Simulation summary

[HSE06] ZrO2 in Pca21, no. 29, scandium dopant on a zirconium site, with the pure elements as reservoirs (remark: a hybrid suits this metal reservoir poorly; not checked against measurements): formation energy with Fermi level in mid gap = 0.75 eV, most stable charge with Fermi level in mid gap = -1 e, formation energy with Fermi level at valence band top (charge +1) = 1.31 eV, formation energy with Fermi level at valence band top (charge -1) = 3.52 eV
[r2SCAN with HSE06 band edges] β-Si3N4 in P63/m, Sn on Si's site, with the pure elements as reservoirs (remark: not converged with the cell's size; not checked against measurements): formation energy with Fermi level in mid gap = 4.46 eV, most stable charge with Fermi level in mid gap = 0.00 e
[rev-vdW-DF2 with HSE06 band edges] Al7BN8 in Cm, no. 8, lanthanum dopant on a boron site, an ordered alloy, with the pure elements as reservoirs (remark: not converged with the cell's size; not checked against measurements): formation energy with Fermi level in mid gap = -0.32 eV, most stable charge with Fermi level in mid gap = 0.00 e
[r2SCAN with HSE06 band edges] GaInZnO4 in R3m, no. 160, tungsten dopant on a gallium site, with the pure elements as reservoirs (remark: an unsure finite-size correction; not checked against measurements): formation energy with Fermi level in mid gap = -0.77 eV, most stable charge with Fermi level in mid gap = 3 e
[rev-vdW-DF2 with HSE06 band edges] InAl7N8 in Cm, interstitial Ni, an ordered alloy, with the pure elements as reservoirs (remark: a lower state may be missing; not checked against measurements): formation energy with Fermi level in mid gap = 4.35 eV, most stable charge with Fermi level in mid gap = 0.00 e
[r2SCAN+rVV10 with HSE06 band edges] rhombohedral Bi2Te3 in R-3m, no. 166, arsenic dopant on a tellurium site, on the 6c site with 3 Bi + 2 Te neighbours at a mean 3.36 Å, with the pure elements as reservoirs (remark: not checked against measurements): formation energy with Fermi level in mid gap = 0.78 eV, most stable charge with Fermi level in mid gap = -1 e
[HSE06] ZB GaAs, phosphorus dopant on an arsenic site, with the pure elements as reservoirs (remark: not checked against measurements): formation energy with Fermi level in mid gap = -0.10 eV, most stable charge with Fermi level in mid gap = 0.00 e, formation energy with Fermi level at valence band top (charge 0) = -0.10 eV
[r2SCAN with HSE06 band edges] alpha-GaN, carbon dopant on a nitrogen site, with the pure elements as reservoirs (remark: not checked against measurements): formation energy with Fermi level in mid gap = 3.25 eV, most stable charge with Fermi level in mid gap = -1 e